With DFT-HSE06, we obtain for CGe3Si6 (R3m) a ΔHf of 0.25 eV/atom.
With PET-MAD-S 1.6 (machine-learned potential), we obtain for RuZn6 (Fm-3m) a volume of 14.9 Å^3/atom.
With PET-OMat-S (machine-learned potential), we obtain for Ga2Ge2LaY (P-3m1) (remark: doubtful: this method may have relaxed the cell to another structure than the given one) a volume of 22.7 Å^3/atom.
Calculations on Sr4MgSe5 (R-3m) with DFT-HSE06 yield a theoretical Eg^dir of 3.296 eV and a hole effective mass (harmonic mean over directions) of 0.501 mₑ.
Calculations on Sc2AlGaN4 (C2/m) (-1.2% biaxial strain in the (001) plane) with DFT-r2SCAN (remark: without LO-TO splitting) yield a highest optical phonon frequency at Γ of 695 1/cm.
With DFT-HSE06, we obtain for Y3Zr (Pm-3m) a theoretical electronic band gap of 0.00 eV.
With DFT-PBEsol, we obtain for AsCaPt (P-6m2) a ΔHf of -1.00 eV/atom.
With DFT-r2SCAN, we obtain for BiInO6Sr2 (C2/m) a volume of 14.2 Å^3/atom.
Calculations on CdAs2 (cadmium diarsenide) (I4122) (biaxial ε∥ = -3%, (110) plane) with PET-OMat-S (machine-learned potential) yield a lowest optical phonon frequency at Γ (imaginary shown as negative) of 41.16 1/cm.
With DFT-PBEsol, we obtain for PbSSeSn (Pmm2) a Voigt–Reuss–Hill shear modulus of 24.56 GPa, a VRH-averaged elastic modulus E of 62.83 GPa, a Poisson's ratio νH in the Hill approximation of 0.279, a vL (polycrystal) of 3.424 km/s, a polycrystalline transverse sound velocity of 1.896 km/s and a Debye temperature (elastic) of 210.8 K.
Calculations on CuGe3NiO8 (Cm) (-2.25% biaxial (100) strain at constant perpendicular cell length) with DFT-HSE06 yield a largest local spin magnetic moment μ_spin of 1.730 μB and a mean in-plane normal stress in the tension-positive convention of -12.47 GPa.
Calculations on AlCaIn (I4/mmm) with DFT-PBEsol yield a lowest optical phonon frequency at Γ (imaginary shown as negative) of 70.93 1/cm, a ρph(300 K) in the ab plane of 21.24 uOhm cm, a ρc (phonon-limited, 300 K) of 28.00 uOhm cm, a λep of 0.446 and a 300 K electron mean free path of 8.110 nm.
Calculations on As4Mo2TaW (Amm2) (fixed TaWMo2P4 cell) with HSEsol+SOC yield a theoretical electronic band gap of 0.00 eV.
With DFT (LDA), we obtain for AlMgPt2 (P4/mmm) a ΔHf of -0.94 eV/atom.
Calculations on Hg4Mg2SeTe5 (Cm) with DFT (LDA) (remark: doubtful: it includes the strain energy of another functional's geometry) yield a ΔE_mix vs. Imm2 MgHg2Te3 and Imm2 MgHg2Se3 of -4.448 meV/atom.
Calculations on CrC2 (P6/mmm) with OFR2 (remark: not the ground state) yield a net magnetization of 0.74 μB/atom.